Computed values

[harmonic transition-state theory on RPBE//rev-vdW-DF2] the reaction cyclo[C(CH3)CH2CHCHCHCH]* → PhMe* + H* on Mo(110): log10 of the forward rate constant in s⁻¹ (200 °C) = 13.0, log10 of the forward rate constant in s⁻¹ (300 °C) = 13.0, log10 of the forward rate constant in s⁻¹ (400 °C) = 13.1, log10 of the backward rate constant in s⁻¹ (300 °C, per site at unit coverages) = 3.7
[harmonic transition-state theory on r2SCAN+rVV10//rev-vdW-DF2] the reaction CHICO* → CICO* + H* on Ru(0001) (remark: the same calculation in rev-vdW-DF2 missed its lab check on barriers; probably too high; only an estimate, as no saddle converged; further bonds break past the saddle): log10 of the forward rate constant in s⁻¹ (200 °C) = -23.6, log10 of the forward rate constant in s⁻¹ (300 °C) = -16.9, log10 of the forward rate constant in s⁻¹ (400 °C) = -12.1, log10 of the reaction probability per collision from the gas (300 °C) = -3.3